{"compound": "AgVF₆ (silver vanadium fluoride)", "space_group": "P312", "system": "element: Li", "method": "r2SCAN+U", "calculated Eg (Li-filled) [eV]": 1.15}
{"compound": "CaFeF₆ (calcium iron fluoride)", "space_group": "P-1", "system": "element: Li", "method": "r2SCAN+U", "calculated Eg (Li-filled) [eV]": 4.07}